First-principles data

| formula | symmetry | method | result |
|---|---|---|---|
| LiAu3ZrTe4 | P-43m | r2SCAN+rVV10 | V_zz(Au) -9.56 ×10²¹ V/m²; EFG asymmetry parameter η at the Au site 0.00; modulus of the gold nuclear quadrupole coupling e²Qq/h 126 MHz; maximum gold nuclear quadrupole resonance (NQR) frequency 63.2 MHz |
| B1 Ba1 Ir2 P1 | I4mm, #107 | r2SCAN | V_zz(Ir) 15.2 ×10²¹ V/m²; EFG asymmetry parameter η at the Ir site 0.80 |